formula & space group & theory & average DOS within approximately ±0.4 eV of the Fermi level [states/eV per atom] \\
\hline
Mg$_{2}$PdAu$_{4}$Zn & P4/mmm & DFT-LDA & 0.308 \\